| formula | symmetry | method | formation energy from the elements [eV per atom] |
|---|---|---|---|
| Y2Al2Ge3 | C2/m | r2SCAN | -0.63 |
| Li2Ni2Si | R-3m | PBEsol | -0.38 |
| In3 Y5 | #193 | r2SCAN | -0.54 |
| Bi1 S3 Sc1 | #161 | r2SCAN | -1.27 |